At the ωB97M-V/C-PCM//B3LYP-D4 level, the reaction in which peracetic acid oxidizes the Ge–Si bond of the SiGe model cluster Ge(OH)2F–SiH3 in water (3 additional explicit water molecules, 1 M etchant, stepwise oxidation) (remark: this method missed its lab check) shows a Gibbs energy of the first intermediate relative to the separated reactants (adduct, 25 °C) of 44.4 kJ/mol, a Gibbs energy of the second transition state relative to the separated reactants (Si-O forms and Ge-O breaks, 25 °C) of 67.7 kJ/mol, a Gibbs energy of the second intermediate relative to the separated reactants (with the bond whole, 25 °C) of 61.8 kJ/mol and a Gibbs energy of the third transition state relative to the separated reactants (Ge-O forms, Ge-Si breaks, O-O breaks and H transfer, 25 °C) of 65.3 kJ/mol.
According to HSE06, a Zn–H defect pair (Zn_Al–H_i) in sapphire (Al2O3) (charge +2, spin 1, about C1 symmetry, nucleus: O with 4 Al at 1.87 to 2.02 Å, 2.49 Å from the atom with the most spin) has a net p spin on the atom (in its PAW sphere) of 0.110 electrons.
At the r2SCAN+rVV10 level, the band of the antisymmetric N-C stretch of CH3 bonded to N (mixed with the rock of CH3 bonded to N; the lower in wavenumber of 2 such; one mode per cell) at the reacting site after the step Hf(NMe2)4 → Hf(NMe2)3* + NMe2* on bare Ru(0001) (1.0 nm² cell) (remark: not checked against measurements; the product may have lower forms) shows an infrared intensity (per cell, field normal to the surface) of 0.1 km/mol.
According to optB88-vdW//rev-vdW-DF2, the reaction Ni(CH2CHCH2)2* → Ni(CH2CHCH2)* + CH2CHCH2* on Al/Ni-terminated NiAl(110) precovered with 6.4 CH3 per nm² (0.94 nm² cell) (remark: the same calculation in rev-vdW-DF2 missed its lab check on clean surfaces' barriers; the barrier may be far too high, as the path may not begin at the reactant's lowest pose; the layer rearranges into a higher form than its reference, and a lower one may exist; it binds differently on the clean surface) has an energy of the transition state less that on the clean surface, both relative to the gas of 1.41 eV.
According to r2SCAN+rVV10, WCl5 on H-terminated Si(110), all top-layer Si dangling bonds capped by H (molecular adsorption, coverage 0.80 nm⁻²) (remark: not checked against measurements) has an adsorption energy (negative if bound) of -0.44 eV.
According to DD-PBE0 on HSE06 geometries, an O–O defect pair (O_P–O_P) in zincblende InP (#216) (charge +1, spin 1/2, about Cs symmetry, nucleus: In with 1 O at 2.43 Å and 2 P at 2.62 Å, with the most spin) (remark: this charge is never the stable one; the isotropic part lacks core polarization) has an isotropic ¹¹⁵In hyperfine coupling a of 3911 MHz and an axial ¹¹⁵In hyperfine coupling b (A∥ = a + 2b) of 73.3 MHz.
According to HSE06, a C–O defect pair (C_B–O_N) in c-BN (charge -1, spin 1/2, about Cs symmetry, nucleus: O with 3 B at 1.46 to 1.52 Å, part of the defect, 2.1 Å from the atom with the most spin) has an isotropic ¹⁷O hyperfine coupling a of -47.1 MHz, an axial ¹⁷O hyperfine coupling b (A∥ = a + 2b) of -10.6 MHz, a quadrupole coupling eQVzz/h of ¹⁷O of 10.1 MHz, a field-gradient asymmetry η of 0.13, a net spin on the atom (in its Voronoi cell) of 0.056 electrons and a net s spin on the atom (in its PAW sphere) of 0.005 electrons.
At the HSE06 level, an As–Si defect pair (As_Si–Si_C) in 4H-SiC (4H polytype, charge 0, spin 1/2, on the hexagonal site of C and the quasi-cubic site of Si, about Cs symmetry, nucleus: Si with 4 C at 1.86 to 1.89 Å, 2.81 Å from the atom with the most spin, mean of 2 alike) (remark: this charge is never the stable one) shows a net spin on the atom (in its Voronoi cell) of 0.025 electrons, a net s spin on the atom (in its PAW sphere) of 0.002 electrons and a net d spin on the atom (in its PAW sphere) of 0.004 electrons.
At the r2SCAN+rVV10 level, SiH(NMe2)3 adsorbed on bare bixbyite In2O3(111) (molecular adsorption, coverage 0.56 nm⁻²) (remark: at best metastable, as a reacted form is lower in r2SCAN+rVV10) shows a shortest bond from adsorbate N to surface In of 2.44 Å, a largest change in Si-N bond length on adsorption of 0.062 Å and a largest change in C-N bond length on adsorption of 0.040 Å.
According to r2SCAN on PBEsol geometries, random substitution of copper by titanium in Cu (#225) (concentration of 12.0 per 100 host sites) has a density of states at the Fermi level of 0.48 states/(eV atom).
According to PBEsol ΔSCF on r2SCAN+rVV10 geometries, a Si atom (in Br3Si; bonded to 3 Br, and to Ti of the surface) of reacted SiBr4 (split into Br3Si (on Ti) and Br (on Ti)) on bare (100) face of TiN (surface coverage 0.86 nm⁻²) (remark: not checked against measurements; other products may be lower) has a core-level Si 2p3/2 binding-energy shift (relative to Si bonded to 4 Br in gaseous SiBr4, after adding the adsorbate-free surface's work function) of -4.97 eV.
At the LDA level, a bilayer of SnSSe (Se-Sn-S from the bottom) on HfSe2 midway between AbC AcB and AbC BaC stacking (sites lettered from the bottom, anions in capitals, strained to a common lattice) (remark: not checked against measurements) shows an energy relative to AbC AcB stacking of 26.36 meV per unit cell, an interlayer spacing between the facing atomic planes of 3.038 Å and an electrostatic potential step (vacuum above minus below) of -274.7 mV.
At the r²SCAN level, a La–N defect pair (La_Zr–N_O) in ZrSiO4 (#141) (ground-state configuration in each charge state) (remark: the spin is unsure; not checked against measurements) shows a relaxation volume (charge 0) of 19.7 Å³.
According to r2SCAN ΔSCF on r2SCAN+rVV10 geometries, an F atom (bonded to C; one of 5 alike) of intact adsorbed hexafluorobutadiene on Ir(111) with one fcc-bound O atom per four top-layer Ir atoms (2×2 periodicity) (surface coverage 0.98 nm⁻²) (remark: not checked against measurements; at best metastable, as a reacted form is lower; a bond of the surface opens) has a core-level F 1s binding-energy shift (relative to F bonded to C in gaseous C4F6, a mean over 5 such atoms, after adding the adsorbate-free surface's work function) of -2.66 eV, an initial-state part of the F 1s shift (relative to F bonded to C in gaseous C4F6, a mean over 5 such atoms, after adding the adsorbate-free surface's work function) of -0.64 eV and a final-state (screening) part of the F 1s shift (relative to F bonded to C in gaseous C4F6, a mean over 5 such atoms, after adding the adsorbate-free surface's work function) of -2.02 eV.
According to transition-state theory with Eckart tunneling on PBE0-D3(BJ)//ωB97X-D3(BJ), the gas-phase ligand exchange via proton transfer HfI4 + CH3C(O)OH → Hf(CH3C(O)O)I3 + HI (remark: the same calculation in ωB97M-V missed its lab check on rates) has a log10 of the rate constant in cm³ molecule⁻¹ s⁻¹ (100 °C, high-pressure limit) of -14.9, a log10 of the rate constant in cm³ molecule⁻¹ s⁻¹ (200 °C, high-pressure limit) of -14.8, a log10 of the rate constant in cm³ molecule⁻¹ s⁻¹ (300 °C, high-pressure limit) of -14.7 and a log10 of the rate constant in cm³ molecule⁻¹ s⁻¹ (400 °C, high-pressure limit) of -14.6.
According to HSE06 on r2SCAN geometries, a Zn atom (bonded to 4 O; 2.41 Å from the defect) at interstitial H (charge -1; as a hydroxyl; nearest metals Zn at 2.4 Å, Zn at 2.4 Å, Zn at 2.5 Å, Zn at 2.6 Å and Zn at 2.6 Å) in indium zinc oxide (amorphous, 1 In per 5 Zn) (remark: such values missed their lab check; a learned potential made the glass; it may ionize in a larger cell; metals trap two of the electrons, and in HSE06 such forms are almost never as stable as charge +1; includes a lasting rearrangement of the glass) has a quadrupole coupling C_Q of ⁶⁷Zn of -26.4 MHz.
According to rev-vdW-DF2 on r2SCAN+rVV10 geometries, one NO molecule in amorphous SiO2 of low density (remark: not checked against measurements; the glass is a bond-switching model; the search can miss sites where the gas takes an electron or reacts) has a solution energy at the lowest site (from the free gas, negative if bound, median over 5 cells) of -0.26 eV.
At the r2SCAN with semicore states level, an O atom (bonded to 1 In and 3 Zn at 1.93 to 2.19 Å) in indium zinc oxide (amorphous, 1 In per 3 Zn) (no defects, quench #6) (remark: such values missed their lab check; a learned potential made the glass) shows a quadrupole coupling C_Q of ¹⁷O of 2.91 MHz.
At the RPBE level, diffusion of the pair of substitutional C and a vacancy on Si sites along the (110) twin boundary in MnP-type NiSi (remark: not checked against measurements) shows a segregation energy from the same defect in bulk NiSi (negative if bound) of -1.53 eV.
According to B2GP-PLYP-D3(BJ)//ωB97X-D3(BJ), the gas-phase EI fragmentation pathway AsCl2(NiPr2) + e⁻ → [AsCl2]⁺ + NiPr2 + 2e⁻ (remark: not checked against measurements) has a thermochemical threshold energy at 0 K of 11.21 eV.
According to r2SCAN+rVV10, Ca/Ti co-substituted Al0.67Sc0.33N in the layered hexagonal phase, kept flat, with cation-site fractions of 2.08% and 2.08%, respectively (fully relaxed, single Al30Sc16TiCaN48 SQS) (remark: not checked against measurements) has a lattice constant a of 3.449 Å and a lattice constant c of 4.294 Å.
At the ωB97M-V//r2SCAN+rVV10 level, Cl2 adsorbed on bare bixbyite Y2O3(111) (coverage 0.52 per nm², reacted: split into Cl (on O) and Cl (on Y), 1 Cl-Cl bond opened) (remark: not checked against measurements; other products may be lower) shows a reactive adsorption energy from the gas (negative if exothermic) of -2.95 eV.
At the r2SCAN ΔSCF on r2SCAN+rVV10 geometries level, an N atom (in C8H24N4Ta; bonded to 2 C and Ta) of the adsorbed product of the step Ta(NMe2)5 → Ta(NMe2)4* + NMe2* on pristine Mo(110) (surface coverage 0.89 nm⁻²) (remark: not checked against measurements; the product may have lower forms) shows an initial-state part of the N 1s shift (relative to N bonded to 2 C and Ta in gaseous Ta(NMe2)5, a mean over 5 such atoms, after adding the adsorbate-free surface's work function) of 2.04 eV.
According to RPBE, Al2Pt (#225) (fluorite phase, constant 2 GPa hydrostatic tensile prestress, uniaxial tension along [100] with all other stresses relaxed, stress and strain measured from the prestressed state) (remark: past the first instability in r2SCAN) has a true tensile stress (at 55% tensile strain) of 30.0 GPa, a true tensile stress (at 57.5% tensile strain) of 29.6 GPa and a true tensile stress (at 60% tensile strain) of 29.1 GPa.